First-principles data

- Nb2AlSb3 (P-4m2): DFT (r2SCAN) N(EF) 0.19 per eV per atom
- GaMnV3 (C2/m, no. 12): DFT (r2SCAN) N(EF) 0.39 per eV per atom
- MoSb2 (Cmc21, no. 36): DFT (r2SCAN) N(EF) 0.14 per eV per atom
- Nb14TaZr (Cmmm, no. 65): DFT (r2SCAN) N(EF) 1.42 per eV per atom
- BiAuTi6 (Pm-3, no. 200): DFT (r2SCAN) N(EF) 0.72 per eV per atom
- IrCuAl2 (Cmme): DFT (r2SCAN) N(EF) 0.082 per eV per atom
- SnGaInY (Pmmm, no. 47): DFT (r2SCAN) N(EF) 0.38 per eV per atom
- PdFeSr2O6 (R-3, no. 148): r²SCAN+U N(EF) 0.45 per eV per atom
- CuPd4Y5 (P4/mmm, no. 123): DFT (r2SCAN) N(EF) 0.61 per eV per atom
- In3Pt4MgBa2 (P-4m2, no. 115): DFT (r2SCAN) N(EF) 0.47 per eV per atom
- BaMg2Zn3 (Cmcm): DFT (r2SCAN) N(EF) 0.50 per eV per atom
- In5Ni2Y4 (P2/m, no. 10): DFT (r2SCAN) N(EF) 0.60 per eV per atom
- IrCuGe4 (I4/mcm): DFT (r2SCAN) N(EF) 0.14 per eV per atom
- Hf4W2C3P3 (C2/c): DFT (r2SCAN) N(EF) 0.25 per eV per atom
- Ir2RhCo (I-4m2, no. 119): DFT (r2SCAN) N(EF) 0.93 per eV per atom
- Pt5Rh4Mn4 (I4/m, no. 87): DFT (r2SCAN) N(EF) 0.85 per eV per atom
- ordered Mg0.8Zn0.2In (P4/mmm, no. 123): DFT (r2SCAN) N(EF) 0.37 per eV per atom
- InPdScLi (F-43m, no. 216): DFT (r2SCAN) N(EF) 0.71 per eV per atom
- CoTi2 (Fd-3m, no. 227): DFT (r2SCAN) N(EF) 0.93 per eV per atom
- Ga2Cu4TiSc (P4/mmm, no. 123): DFT (r2SCAN) N(EF) 0.25 per eV per atom
- Ga3Zn4La2Ge (P-4m2, no. 115): DFT (r2SCAN) N(EF) 0.31 per eV per atom
- In2CoY5 (Pbam, no. 55): DFT (r2SCAN) N(EF) 0.52 per eV per atom
- Ni12Ho2As7 (P-6, no. 174): DFT (r2SCAN) N(EF) 0.52 per eV per atom
- InPt5Pd6 (Cmmm, no. 65): DFT (r2SCAN) N(EF) 1.23 per eV per atom